Calculated properties

formula  system  functional  remark  reaction energy [eV]
a regular Al-O bond near the interface of amorphous ZrO2 on amorphous Al2O3  1.0 Å into the amorphous Al2O3 from interface 1, total charge 0, reaction: among the atoms of Al-O + HF, a step that breaks Zr-F, Zr-F, O-Al, O-H and Al-O and forms O-H, Al-F and Al-F  r²SCAN+rVV10  one path at one site in one model; an end point may not be fully relaxed; not checked against measurements  -0.15
Si dangling bond with mixed back-bonding (two C, one N) near nitrided-SiO2-covered 4H-SiC(11-20)  0.6 Å into the 4H-SiC from interface 1, total charge 0, reaction: Si-F + H2O → Si-OH + HF  DFT-HSE06  one path at one site in one model; an end point may not be fully relaxed; the path dips below its start; the reactants have a lower arrangement; not checked against measurements  0.76
two-Si-backed N dangling-bond trap near Si3N4 on polar-face Al0.25Ga0.75N  3.3 Å into the amorphous Si3N4 from interface 2, the N face, (000-1), of Al0.25Ga0.75N against Si3N4, total charge 0, reaction: N• + H2 → N-H + H  LC-ωPBE  one path at one site in one model; the released atom ends up bonded, not free; an end point may not be fully relaxed; the path dips below its end; the reactants have a lower arrangement; not checked against measurements  -1.76
silicon dangling bond with two O back-bonds and one Si back-bond near the SiO2/Si(001) interface (model no. 2)  0.9 Å into the amorphous SiO2 from interface 1, total charge 0, reaction: Si-H → bare Si + H on a nearby anion  DFT-r2SCAN  one path at one site in one model; the same calculation in HSE06 missed its lab check  2.61
three-coordinated Si defect (2 × N, 1 × O neighbors) near the interface of Si(001) with Si2N2O  3.5 Å into the amorphous Si2N2O from interface 1, total charge +1, reaction: among the atoms of Si-H + H on an anion, a step that breaks O-H and forms H-H  HISS  one path at one site in one model; the H2 is bound to the site; the end is hardly a minimum; not checked against measurements  0.75
O vacancy in the vicinity of the a-InGa3Zn2O8/a-HfO2 interface  5.5 Å into the amorphous HfO2 from interface 2, total charge 0, reaction: the O vacancy + H2 → 2 H on its cations  DFT-HSE06  one path at one site in one model; the start was held apart, and is no minimum; the H2 is bound to the site; may include a change elsewhere in the stack; the path dips below its start; not checked against measurements  -2.18
O vacancy in the vicinity of the a-InGaZnO4/a-Al2O3 interface  1.4 Å into the amorphous Al2O3 from interface 2, total charge +1, reaction: H in the O vacancy → the vacancy + H on a nearby anion  DFT-HSE06  one path at one site in one model; may include a change elsewhere in the stack; the products have a lower arrangement; not checked against measurements  1.30
O vacancy near the interface between amorphous Al2O3 and bixbyite In2O3(001), Al2O3 on top  1.1 Å into the amorphous Al2O3 from interface 2, total charge 0, reaction: the O vacancy + H2 → 2 H on its cations  DFT-r2SCAN  one path at one site in one model; an end point may not be fully relaxed; may include a change elsewhere in the stack; not checked against measurements  -1.26